DFT results

Crystal  Space group  Theory  Formation energy per atom [eV per atom]  lab value
Ca2CdSbBi  Cmc21  PET-OMAD-S+D3(BJ) (machine-learned potential)  -0.8  -
SrCu2SiAs  I4mm  DFT-PBEsol  -0.5  -
In3Nb5  Cmmm  PET-OMat-S (machine-learned potential)  0.0  -
MgSeO4 (magnesium selenate)  I-4  MS0  -1.5  MgSeO4 (phase not stated): formation enthalpy = -971.32 kJ/mol (powder, 298.15 K, solution calorimetry)